Simulation summary

We ran r2SCAN+rVV10 on one Cl2 molecule in amorphous sp² network of BN (static geometry at the minimum-energy site of one simulation cell, centre 2.63 Å from the closest atom of the guest-free glass, closest contact Cl···N = 2.25 Å) (remark: the glass is a bond-switching model; for the intact gas, which may also react with the glass) and found that its Bader charge of the molecule is -0.24 e, its bond length in the molecule is 2.088 Å, its largest displacement of an atom of the glass is 0.30 Å and its strain energy of the glass is 0.34 eV.
We ran r2SCAN+rVV10 on one HF molecule in amorphous SiC:H with a hydrogen content of 42 at.% (simulation cell Si40C44H60) (most stable site in a single supercell, center 2.23 Å from the nearest unperturbed host atom, shortest guest–host distance d(H–H) = 1.45 Å, static) (remark: the glass is a bond-switching model) and found that its Bader charge of the molecule is -0.07 e, its bond length in the molecule is 0.955 Å, its largest displacement of an atom of the glass is 0.09 Å and its strain energy of the glass is 0.03 eV.
We ran r2SCAN+rVV10 on one Cl2 molecule in borophosphosilicate glass with three B and two P to 14 Si (modelled as Si28B6P4O75) (at one cell's lowest site, centred 2.87 Å from the nearest atom of the undisturbed glass, closest contact Cl to O 2.40 Å, at rest) (remark: the glass is a bond-switching model) and found that its Bader charge of the molecule is -0.07 e, its bond length in the molecule is 2.012 Å, its largest displacement of an atom of the glass is 0.33 Å and its strain energy of the glass is 0.19 eV.
When one NH3 molecule in amorphous fluorinated silicon oxide (SiOF) with 7 at.% fluorine (simulation cell Si36F8O68) (at the TS, bottleneck of one cell, ring = 8 Si + 8 O, d(bottleneck center–nearest atom) = 1.71 Å in the unperturbed host, guest–host d_min = 2.15 Å for H···O) is calculated with r2SCAN+rVV10 (remark: the glass is a bond-switching model; a lower path may be missing), the Bader charge of the molecule is 0.02 e, the longest bond length in the molecule is 1.022 Å, the largest displacement of an atom of the glass is 1.27 Å and the strain energy of the glass is 0.60 eV.
We ran r2SCAN+rVV10 on one triplet O2 molecule in a-SiOCN containing 11 at.% H (Si40O40N18C10H14 cell) (at one cell's bottleneck, in a ring of 8 Si, 1 C, 2 N and 5 O atoms, centred 2.12 Å from the nearest atom of the undisturbed glass, closest contact O to H 2.27 Å, at the transition state) (remark: the glass is a bond-switching model; the search can miss sites where the gas takes an electron or reacts) and found that its Bader charge of the molecule is -0.04 e, its share of the free molecule's spin that stays on it is 0.99, its bond length in the molecule is 1.224 Å, its largest displacement of an atom of the glass is 0.19 Å and its strain energy of the glass is 0.06 eV.
When one N2 molecule in amorphous Si42C10O64 cell representing H-free SiOC with 9 at.% C (at the TS, bottleneck of one cell, ring = 7 Si + 7 O, d(bottleneck center–nearest atom) = 2.31 Å in the unperturbed host, guest–host d_min = 2.52 Å for N···O) is calculated with r2SCAN+rVV10 (remark: the glass is a bond-switching model; for the intact gas, which may also react with the glass), the Bader charge of the molecule is -0.02 e, the bond length in the molecule is 1.112 Å, the largest displacement of an atom of the glass is 0.25 Å and the strain energy of the glass is 0.27 eV.
We ran r2SCAN+rVV10 on one CO2 molecule in glassy phosphosilicate network of composition Si32P4O74 with 0.125 P atoms per Si (diffusion-path bottleneck for a single cell, surrounding ring of 8 Si, 2 P and 10 O, nearest atom of the undisturbed glass 2.21 Å from the centre, closest gas–glass pair C–O at 2.60 Å, evaluated at the transition state) (remark: the glass is a bond-switching model) and found that its Bader charge of the molecule is -0.03 e, its longest bond length in the molecule is 1.170 Å, its largest displacement of an atom of the glass is 1.00 Å and its strain energy of the glass is 0.60 eV.
When one H2O molecule in organosilicate glass (SiCOH) with 25% of its bridges as Si-CH2-Si (Si32C16O48H32 model) (diffusion-path bottleneck for a single cell, surrounding ring of 8 Si, 2 C and 6 O, nearest atom of the undisturbed glass 1.51 Å from the centre, closest gas–glass pair H–O at 1.78 Å, evaluated at the transition state) is calculated with r2SCAN+rVV10 (remark: the glass is a bond-switching model), the Bader charge of the molecule is -0.02 e, the longest bond length in the molecule is 0.970 Å, the largest displacement of an atom of the glass is 1.21 Å and the strain energy of the glass is 0.32 eV.
We ran r2SCAN+rVV10 on one CH4 molecule in a-SiO2 with OH:Si = 1:6 (Si36O75H6 cell) (at the TS, bottleneck of one cell, ring = 7 Si + 7 O, d(bottleneck center–nearest atom) = 2.1 Å in the unperturbed host, guest–host d_min = 2.04 Å for H···O) (remark: the glass is a bond-switching model; counted from a lower form of the glass; a lower path may be missing) and found that its Bader charge of the molecule is 0.01 e, its longest bond length in the molecule is 1.088 Å, its largest displacement of an atom of the glass is 1.38 Å and its strain energy of the glass is 0.83 eV.
We ran r2SCAN+rVV10 on one CH4 molecule in densified amorphous SiO2 (at one cell's lowest site, centred 2.84 Å from the nearest atom of the undisturbed glass, closest contact H to O 2.25 Å, at rest) (remark: the glass is a bond-switching model) and found that its Bader charge of the molecule is 0.00 e, its longest bond length in the molecule is 1.089 Å, its largest displacement of an atom of the glass is 0.13 Å and its strain energy of the glass is 0.09 eV.
When one H2O molecule in AlN with an amorphous structure (static geometry at the minimum-energy site of one simulation cell, centre 2.15 Å from the closest atom of the guest-free glass, closest contact H···N = 1.44 Å) is calculated with r2SCAN+rVV10 (remark: a learned potential made the glass; for the intact gas, which may also react with the glass), the Bader charge of the molecule is -0.24 e, the longest bond length in the molecule is 1.092 Å, the largest displacement of an atom of the glass is 0.28 Å and the strain energy of the glass is 0.84 eV.
We ran r2SCAN+rVV10 on one HCl molecule in hydrogenated a-C containing 36 atom % H (C96H54 supercell) (static geometry at the minimum-energy site of one simulation cell, centre 2.66 Å from the closest atom of the guest-free glass, closest contact H···C = 1.99 Å) (remark: the glass is a bond-switching model; for the intact gas, which may also react with the glass) and found that its Bader charge of the molecule is -0.07 e, its bond length in the molecule is 1.326 Å, its largest displacement of an atom of the glass is 0.05 Å and its strain energy of the glass is 0.01 eV.
When one H2O molecule in organosilicate glass (SiCOH) with CH3/Si = 1 (Si22C22O33H66 model) (static geometry at the minimum-energy site of one simulation cell, centre 2.29 Å from the closest atom of the guest-free glass, closest contact H···O = 2.09 Å) is calculated with r2SCAN+rVV10 (remark: the glass is a bond-switching model), the Bader charge of the molecule is -0.02 e, the longest bond length in the molecule is 0.972 Å, the largest displacement of an atom of the glass is 0.27 Å and the strain energy of the glass is 0.04 eV.
We ran r2SCAN+rVV10 on one NO molecule in methyl-terminated OSG (SiCOH) with Me/Si ≈ 0.67 (Si27C18O45H54 cell) (static geometry at the minimum-energy site of one simulation cell, centre 2.84 Å from the closest atom of the guest-free glass, closest contact N···H = 2.65 Å) (remark: the glass is a bond-switching model; the search can miss sites where the gas takes an electron or reacts) and found that its Bader charge of the molecule is -0.01 e, its share of the free molecule's spin that stays on it is 0.97, its bond length in the molecule is 1.164 Å, its largest displacement of an atom of the glass is 0.10 Å and its strain energy of the glass is 0.01 eV.
When one NH3 molecule in a-SiCN:H with 39 at.% H (modeled as Si36N22C28H54) (TS geometry at one supercell's bottleneck, centred 1.9 Å from the nearest atom of the empty host, with a closest N–H contact of 2.02 Å) is calculated with r2SCAN+rVV10 (remark: the glass is a bond-switching model), the Bader charge of the molecule is 0.00 e, the longest bond length in the molecule is 1.022 Å, the largest displacement of an atom of the glass is 0.51 Å and the strain energy of the glass is 0.23 eV.
We ran r2SCAN+rVV10 on one H2O molecule in a-SiCN:H with 21 at.% H (modeled as Si46N32C26H28) (most stable site in a single supercell, center 2.02 Å from the nearest unperturbed host atom, shortest guest–host distance d(H–H) = 1.67 Å, static) (remark: the glass is a bond-switching model; bonds of the glass change; for the intact gas, which may also react with the glass) and found that its Bader charge of the molecule is -0.09 e, its longest bond length in the molecule is 1.029 Å, its largest displacement of an atom of the glass is 0.56 Å, its strain energy of the glass is 0.59 eV and its strain energy that stays once the gas is removed is 0.05 eV.